Computed values

Calculations on Ru$_{2}$ZrGe (P4/mmm) with r²SCAN+D3(BJ) (remark: doubtful: the cell and its end members may not have kept one structure) yield an energy relative to the composition-weighted average of RuGe and RuZr in their Pm$\bar{3}$m forms of -125.4 meV per atom.